Q: What does AM05 give for Ti$_2$MoGe$_2$Si$_4$ in C222 (biaxially strained by -1.5% in the (100) plane)?
A: The density of states within about 0.2 eV of the Fermi energy is 0.283 states/eV per atom.

Task: estimate the HSE06+D3(BJ) result for C$_5$As$_4$ in R3c.
Answer: formation enthalpy 1.54 eV/atom

Q: What does PET-OMat-S (machine-learned potential) give for IrNi$_3$Cu$_6$Al$_2$ in P3m1 (remark: without LO-TO splitting)?
A: The maximum zone-center phonon frequency (no LO-TO splitting) is 311 cm-1.

Q: What does HSE06 hybrid DFT give for Ba2Ca2Zn2AsPBi2 in Cm (at 6 GPa)?
A: The unit-cell edge length a is 17.64 angstrom, the b lattice parameter is 4.353 angstrom, the c is 6.879 angstrom, the mass per unit volume is 6.346 g/cm³, the mean distance to the closest neighbouring atom is 2.796 angstrom and the shortest Bi–neighbor distance in the first coordination shell is 2.703 angstrom.

Task: estimate the AM05 result for Pd$_7$AuAl$_8$ in Cm.
Answer: density of states within about 0.4 eV of the Fermi energy 0.372 states/eV per atom

Task: estimate the LMBJ result for SnAu2Cl8 in P-1 (remark: doubtful).
Answer: electron effective mass m* 1.06 mₑ

Q: What does optB88-vdW give for NiAgAs in F-43m (remark: without LO-TO splitting)?
A: The maximum zone-center phonon frequency (no LO-TO splitting) is 213 cm-1.

Task: estimate the HISS result for LiCuAg$_3$Zn$_4$ in Imm2.
Answer: calculated bandgap 0.00 eV

Task: estimate the r2SCAN+D3(BJ) result for SeO$_3$ in P$\bar{4}$2$_1$c (P = 4 GPa) (remark: doubtful).
Answer: directionally averaged hole effective mass (harmonic mean) 6.048 mₑ

Task: estimate the PET-MAD-S 1.6 (machine-learned potential) result for In$_3$Ga$_4$BSb$_8$ in P3m1.
Answer: cell volume per atom 29.8 Å³/atom

Task: estimate the HISS result for Ti$_3$V$_3$Ir$_2$ in R32.
Answer: cell volume per atom 14.2 Å³/atom

Q: What does DSH give for NiBaO3 in P6_3mc ((0001) in-plane biaxial strain of +1.5%)?
A: The calculated bandgap is 4.05 eV.